Fe2Co4AlSi in R-3m | DFT (PBEsol) | 300 K current-weighted mean free path of conduction electrons 20 nm | current spin polarization (majority spin positive) 79 %
L10 MnPd | DFT (PBEsol) | 300 K current-weighted mean free path of conduction electrons 43 nm | current spin polarisation magnitude abs(P) 0.0 %
Cu3FeS4 in I-42m | DFT (PBEsol) | 300 K current-weighted mean free path of conduction electrons 3.9 nm | current spin polarization (majority spin positive) 48 %
Co2FeSi in P4/mmm | DFT (PBEsol) | 300 K current-weighted mean free path of conduction electrons 11 nm | current spin polarization (majority spin positive) 64 %
MnCu4In in P63mc | DFT (PBEsol) | 300 K current-weighted mean free path of conduction electrons 12 nm | current spin polarization (majority spin positive) 67 %
Fe3Ge in Fm-3m | DFT (PBEsol) | 300 K current-weighted mean free path of conduction electrons 15 nm | current spin polarization (majority spin positive) 60 %
Co5Ge in Cmmm | DFT (PBEsol) | 300 K current-weighted mean free path of conduction electrons 11 nm | current spin polarization (majority spin positive) 76 %
L10 iron platinum in P4/mmm | DFT (PBEsol) | 300 K current-weighted mean free path of conduction electrons 35 nm | current spin polarization (majority spin positive) 78 %
EuRh2 in Fd-3m | DFT (PBEsol) | 300 K current-weighted mean free path of conduction electrons 6.4 nm | current spin polarization (majority spin positive) -53 %
Mn3Ir5 in Cmmm | DFT (PBEsol) | 300 K current-weighted mean free path of conduction electrons 8.1 nm | current spin polarization (majority spin positive) -14 %
GdRh3B2 in P6/mmm | DFT (PBEsol) | 300 K current-weighted mean free path of conduction electrons 4.4 nm | current spin polarization (majority spin positive) -6 %
LaMnGe in P4/nmm | DFT (PBEsol) | 300 K current-weighted mean free path of conduction electrons 4.3 nm | current spin polarisation magnitude abs(P) 0.0 %
Co2Pt3 in I4/mmm | DFT (PBEsol) | 300 K current-weighted mean free path of conduction electrons 32 nm | current spin polarization (majority spin positive) 77 %
GdNi2B2C in I4/mmm | DFT (PBEsol) | 300 K current-weighted mean free path of conduction electrons 5.2 nm | current spin polarization (majority spin positive) 14 %
MnRhSb in F-43m | DFT (PBEsol) | 300 K current-weighted mean free path of conduction electrons 5.5 nm | current spin polarization (majority spin positive) 50 %
MnNiP in P-62m | DFT (PBEsol) | 300 K current-weighted mean free path of conduction electrons 12 nm | current spin polarisation magnitude abs(P) 0.0 %